Calculated properties

compound; space group; system; theory; calculated direct gap E_g,dir [eV]
PbZnSnS3; P3m1; on the lattice of PbCdSnS3; DFT (PBEsol); 0.550